Calculated properties

crystal & symmetry & system & functional & independent-particle refractive index in the long-wavelength limit & static birefringence Δn (IPA) & experimental value \\
\hline
Mo12S26Se24W13 & P-6 & gap: HSE06, wavelength: 589, thickness: 500 & r2SCAN with independent particles and HSE06's gap, at long wavelengths & 3.42 & 0.654 & - \\
Cd9Cs8Te15 & Cm & gap: HSE06, wavelength: 589, thickness: 500 & r2SCAN+rVV10 with independent particles and HSE06's gap, at long wavelengths & 2.45 & 0.203 & - \\
O6PoTi2 & Pbcn & gap: HSE06, wavelength: 589, thickness: 500 & r2SCAN with independent particles and HSE06's gap, at long wavelengths & 2.49 & 0.125 & - \\
As4Cu3Mg2Ta & P-42m & gap: HSE06, wavelength: 589, thickness: 500 & r2SCAN with independent particles and HSE06's gap, at long wavelengths & 3.15 & 0.115 & - \\
Li2C2O4 & P21/c & gap: HSE06, wavelength: 589, thickness: 500 & r2SCAN with independent particles and HSE06's gap, at long wavelengths & 1.64 & 0.213 & - \\
La2W3O12 (lanthanum(III) tungstate) & P-42_1m & gap: HSE06, wavelength: 589, thickness: 500 & r2SCAN with independent particles and HSE06's gap, at long wavelengths & 1.79 & 0.022 & - \\
BaHfTe3 & Pnma & gap: HSE06, wavelength: 248, thickness: 500 & r2SCAN+rVV10 with independent particles and HSE06's gap, at long wavelengths & 3.56 & 0.756 & - \\
MnO4Pd & Fdd2 & gap: HSE06, wavelength: 193, thickness: 500 & r2SCAN+U with independent particles and HSE06's gap, at long wavelengths & 3.15 & 0.151 & - \\
Lu2S4Zn & P6_3mc & gap: HSE06, wavelength: 400, thickness: 500 & r2SCAN with independent particles and HSE06's gap, at long wavelengths & 2.39 & 0.005 & - \\
GeS & Cmcm & gap: HSE06, wavelength: 589, thickness: 500 & r2SCAN+D4 with independent particles and HSE06's gap, at long wavelengths & 3.02 & 0.828 & GeS (Pnma): refractive index = 3.5 (single crystal, 298 K, zero-frequency limit, electronic part only) \\
Al3MnSb3Te2Zn & R3m & gap: HSE06, wavelength: 248, thickness: 500 & r2SCAN+rVV10 with independent particles and HSE06's gap, at long wavelengths & 2.97 & 0.054 & - \\
ordered Sr0.5Ca0.5O2 & C2/m & gap: HSE06, wavelength: 589, thickness: 500 & r2SCAN with independent particles and HSE06's gap, at long wavelengths & 1.76 & 0.170 & - \\
Cs6Cd6Te11 & Pmc21 & gap: HSE06, wavelength: 589, thickness: 500 & r2SCAN+rVV10 with independent particles and HSE06's gap, at long wavelengths & 2.44 & 0.293 & - \\
ZnAl2Te4 & I-4 & gap: HSE06, wavelength: 193, thickness: 500 & r2SCAN with independent particles and HSE06's gap, at long wavelengths & 2.68 & 0.004 & - \\
IO6Si3 & C2/m & gap: G0W0, wavelength: 589, thickness: 500 & r2SCAN with independent particles and G0W0's gap, at long wavelengths & 1.47 & 0.088 & - \\
PtSnSe & R3 & gap: HSE06, wavelength: 589, thickness: 500 & r2SCAN+rVV10 with independent particles and HSE06's gap, at long wavelengths & 4.35 & 0.085 & - \\
NaO6VWY & P2_1 & gap: own, wavelength: 589, thickness: 30 & r2SCAN+U with independent particles and r2SCAN+U's gap, at long wavelengths & 2.69 & 0.152 & - \\
As12CdMg3S2Si6Zn4 & P1 & gap: own, wavelength: 589, thickness: 500 & r2SCAN with independent particles and r2SCANh's gap, at long wavelengths & 2.91 & 0.036 & - \\
DyNS2Zr & C2/m & gap: G0W0, wavelength: 589, thickness: 500 & r2SCAN with independent particles and G0W0's gap, at long wavelengths & 2.57 & 0.074 & - \\
Nb3O6Sc & P6_322 & gap: own, wavelength: 1550, thickness: 500 & r2SCAN with independent particles and r2SCANh's gap, at long wavelengths & 2.92 & 0.855 & - \\
Mo6Se8Th & R-3 & gap: HSE06, wavelength: 1550, thickness: 500 & r2SCAN+rVV10 with independent particles and HSE06's gap, at long wavelengths & 3.96 & 0.261 & - \\
GeMgNaTe3 & P-31m & gap: HSE06, wavelength: 248, thickness: 500 & r2SCAN with independent particles and HSE06's gap, at long wavelengths & 2.71 & 0.423 & - \\
NaGaAs4 & Pnma & gap: G0W0, wavelength: 589, thickness: 30 & r2SCAN+rVV10 with independent particles and G0W0's gap, at long wavelengths & 3.25 & 0.266 & - \\
β-MnO2 & P42/mnm & gap: HSE06, wavelength: 589, thickness: 500 & r2SCAN+U with independent particles and HSE06's gap, at long wavelengths & 2.82 & 0.128 & refractive index = 2.4 (pyrolusite, at 589 nm) \\